Simulation summary

2H-MoSe2 in P63/mmc, barium incorporated on the molybdenum sublattice (BaMo) by r2SCAN+rVV10 (remark: this charge state isn't settled) → Bader charge of the Ba atom (defect charge 0) 1.15 e, Bader charge of the Ba atom (defect charge -1) 1.12 e, Bader charge of the Ba atom (defect charge -2) 1.09 e, Bader charge of the Ba atom (defect charge -3) 1.07 e